Computed values

HSE06 run on Hf3TiO8 (I-42m) finished: magnetization M = 0.00 μ_B/atom
PBEsol run on ScNb₃₁N₃₂ (No. 221) finished: formation energy = -1.20 eV per atom
r2SCAN run on Mg₈Zr₁₆N₂₃Se (No. 6), spin-unpolarized finished: volume per atom = 11.9 Å^3/atom
r2SCAN run on antiperovskite Mn3InN (Pm-3m) finished: volume per atom = 13.8 Å^3/atom
PBEsol run on HfTa₅C₆ (No. 12) finished: formation energy = -0.75 eV per atom
PBEsol run on HfCuGe (Pnma) finished: volumetric mass density = 11.29 g/cm3, energy above the lowest-energy combination of other phases = 12 meV per atom, DOS at E_F = 0.43 per eV per atom
r2SCANh run on Hg₈Zn₇NiO₁₆ (No. 12) finished: volume per atom = 13.3 Å^3/atom
r2SCAN run on HfZr₂Al₄C₆ (No. 166) finished: volumetric mass density = 5.72 g/cm3, energy above the lowest-energy combination of other phases = 29 meV per atom, cohesive energy = 6.58 eV per atom, DOS at E_F = 0.14 per eV per atom